DFT results

Ca2Cu3Al5 (Ibam); DFT (r2SCAN); nearest-neighbour bond length d(Cu–Al): 2.44 Å; nearest-neighbour bond length d(Ca–Al): 3.07 Å
NaAsTeO6 (P-31c); DFT (r2SCAN); nearest-neighbour bond length d(As–O): 1.85 Å; nearest-neighbour bond length d(Te–O): 1.93 Å; nearest-neighbour bond length d(Na–O): 2.42 Å
Fr2NaCmCl6 (Fm-3m, cubic); r²SCAN+rVV10; shortest Cm–Cl bond length: 2.69 Å; nearest-neighbour bond length d(Na–Cl): 2.72 Å; nearest-neighbour bond length d(Fr–Cl): 3.82 Å
Rb2U3ZrO12 (R-3m, rhombohedral); DFT (r2SCAN); nearest-neighbour bond length d(U–O): 2.00 Å; nearest-neighbour bond length d(Zr–O): 2.09 Å; nearest-neighbour bond length d(Rb–O): 3.41 Å
Sr2PdGe2 (C2/m, monoclinic); DFT (r2SCAN); nearest-neighbour spacing d(Ge–Ge): 2.43 Å; nearest-neighbour bond length d(Pd–Ge): 2.55 Å; nearest-neighbour bond length d(Sr–Ge): 3.18 Å
FeCoP (P4/nmm, tetragonal); DFT (r2SCAN); nearest-neighbour bond length d(Co–P): 2.21 Å; nearest-neighbour bond length d(Fe–P): 2.21 Å
YZnGa (P6_3mc, hexagonal); DFT (r2SCAN); nearest-neighbour bond length d(Zn–Ga): 2.58 Å; nearest-neighbour bond length d(Y–Zn): 2.96 Å
Sc3Pt3Al8 (C2/m, monoclinic); DFT (r2SCAN); nearest-neighbour bond length d(Pt–Al): 2.48 Å; nearest-neighbour bond length d(Sc–Al): 2.93 Å
CaLaPd6 (P-6m2, hexagonal); DFT (r2SCAN); nearest-neighbour spacing d(Pd–Pd): 2.82 Å; nearest-neighbour bond length d(Ca–Pd): 2.96 Å; nearest-neighbour bond length d(La–Pd): 2.97 Å
Y2FeZn (P4/mmm); DFT (r2SCAN); nearest-neighbour bond length d(Y–Fe): 3.02 Å; nearest-neighbour bond length d(Y–Zn): 3.09 Å
TlAg2RuCl6 (R-3, rhombohedral); r²SCAN+rVV10; nearest-neighbour bond length d(Ru–Cl): 2.37 Å; nearest-neighbour bond length d(Ag–Cl): 2.71 Å; nearest-neighbour bond length d(Tl–Cl): 3.18 Å
Zr4IrGa (I422, tetragonal); DFT (r2SCAN); nearest-neighbour bond length d(Ir–Ga): 2.70 Å; nearest-neighbour bond length d(Zr–Ir): 2.85 Å
SrIn2Sn2 (R-3m, rhombohedral); DFT (r2SCAN); nearest-neighbour spacing d(Sn–Sn): 2.88 Å; nearest-neighbour bond length d(In–Sn): 3.04 Å; nearest-neighbour bond length d(Sr–Sn): 3.48 Å
Y2NiGe6 (Amm2, orthorhombic); DFT (r2SCAN); nearest-neighbour bond length d(Ni–Ge): 2.29 Å; nearest-neighbour spacing d(Ge–Ge): 2.47 Å; nearest-neighbour bond length d(Y–Ge): 2.99 Å
C10H4N2S4 (P21/c); r²SCAN+rVV10; nearest-neighbour bond length d(C–H): 1.08 Å; nearest-neighbour bond length d(C–N): 1.16 Å; nearest-neighbour spacing d(C–C): 1.37 Å; nearest-neighbour bond length d(C–S): 1.68 Å
Sr5Au2N2 (C2/m, monoclinic); r²SCAN+rVV10; nearest-neighbour bond length d(Sr–N): 2.34 Å; nearest-neighbour spacing d(Au–Au): 2.74 Å
Mg3Sb2 (Fdd2); r²SCAN+rVV10; nearest-neighbour bond length d(Mg–Sb): 2.84 Å
Y4Rh3Cu (P4/mmm); DFT (r2SCAN); nearest-neighbour bond length d(Y–Rh): 2.96 Å; nearest-neighbour bond length d(Y–Cu): 2.98 Å
Cs2NaCmI6 (Fm-3m, cubic); r²SCAN+rVV10; shortest Cm–I bond length: 3.04 Å; nearest-neighbour bond length d(Na–I): 3.06 Å; nearest-neighbour bond length d(Cs–I): 4.31 Å
Mg2Ag3Al (Cmmm, orthorhombic); DFT (r2SCAN); nearest-neighbour bond length d(Ag–Al): 2.75 Å; nearest-neighbour bond length d(Mg–Ag): 2.79 Å
CaPd2As2 (P4/mmm, tetragonal); DFT (r2SCAN); nearest-neighbour spacing d(As–As): 2.53 Å; nearest-neighbour bond length d(Pd–As): 2.55 Å; nearest-neighbour bond length d(Ca–As): 3.23 Å
CaSnSb (Cmcm, orthorhombic); r²SCAN+rVV10; nearest-neighbour spacing d(Sb–Sb): 3.10 Å; nearest-neighbour spacing d(Sn–Sn): 3.14 Å; nearest-neighbour bond length d(Ca–Sb): 3.16 Å
SrIrGe2Si (I4mm); DFT (r2SCAN); nearest-neighbour bond length d(Ir–Si): 2.31 Å; nearest-neighbour bond length d(Ir–Ge): 2.48 Å; nearest-neighbour bond length d(Sr–Si): 3.27 Å
Na2Cu2TiTe4 (C2/m, monoclinic); r²SCAN+rVV10; nearest-neighbour bond length d(Cu–Te): 2.60 Å; nearest-neighbour bond length d(Ti–Te): 2.81 Å; nearest-neighbour bond length d(Na–Te): 3.15 Å
Ag4TeS (Imma, orthorhombic); DFT (r2SCAN); nearest-neighbour bond length d(Ag–S): 2.68 Å; nearest-neighbour bond length d(Ag–Te): 2.88 Å
TiGeTe4 (Cmc21); r²SCAN+rVV10; nearest-neighbour bond length d(Ge–Te): 2.67 Å; nearest-neighbour spacing d(Te–Te): 2.71 Å; nearest-neighbour bond length d(Ti–Ge): 2.72 Å
BaSr7Ti8O24 (Pm-3m, cubic); DFT (r2SCAN); nearest-neighbour bond length d(Ti–O): 1.95 Å; nearest-neighbour bond length d(Sr–O): 2.73 Å; nearest-neighbour bond length d(Ba–O): 2.81 Å
FrRaBi (Pnma, orthorhombic); r²SCAN+rVV10; nearest-neighbour bond length d(Ra–Bi): 3.60 Å; nearest-neighbour bond length d(Fr–Bi): 4.02 Å
HfCo4Sn (F-43m, cubic); DFT (r2SCAN); nearest-neighbour spacing d(Co–Co): 2.41 Å; nearest-neighbour bond length d(Hf–Co): 2.86 Å; nearest-neighbour bond length d(Co–Sn): 2.87 Å
Sc2ZrCo2 (P4/mbm); DFT (r2SCAN); nearest-neighbour spacing d(Co–Co): 2.17 Å; nearest-neighbour bond length d(Zr–Co): 2.59 Å; nearest-neighbour bond length d(Sc–Co): 2.86 Å
KCrF4 (Cmcm, orthorhombic); r²SCAN+U; nearest-neighbour bond length d(Cr–F): 1.88 Å; nearest-neighbour bond length d(K–F): 2.65 Å
La6Mg3Zn (P2_1/m, monoclinic); DFT (r2SCAN); nearest-neighbour bond length d(La–Zn): 3.20 Å; nearest-neighbour bond length d(La–Mg): 3.31 Å; nearest-neighbour spacing d(La–La): 3.36 Å